Calculated properties

crystal, space group, system, theory, remark, energy of substitution [eV]
ZnCN2, I-42d, "Hg substituting for Zn, 1 in 12", AM05, doubtful: it includes the strain energy of another functional's geometry, 2.20
Sr5Ge3, "I4/mcm, tetragonal", "Si_Ge (8-fold site), 1 out of 12", PET-OMAD-S (machine-learned potential), -, 0.49
Co8Si, "I4/mmm, tetragonal", "Fe_Co (next to 11 Co and 1 Si), 1 out of 24", GAM, doubtful: it includes the strain energy of another functional's geometry, 0.05
pyrite-type MgO2, -, "Ti_Mg, 1 out of 16", r²SCAN+rVV10, -, 0.48
β-Ge3N4, -, "Ir_Ge, 1 out of 18", DFT (PBEsol), doubtful: two programs disagree under PBEsol, 4.37
V3Mo2Pd, P4/mmm, "Ti substituting for V (next to 4 Mo, 4 Pd and 6 V), 1 in 12", r2SCAN meta-GGA, -, -0.67
InAl3P3Sb, "R3m, rhombohedral", "Mg_Al (next to 4 P), 1 out of 12", r2SCAN meta-GGA, -, 0.25
GaAl7P3As5, Pm, "Ge substituting for Al (site 6 of 7), 1 in 14", HSE06 hybrid DFT, doubtful: it includes the strain energy of another functional's geometry, 2.32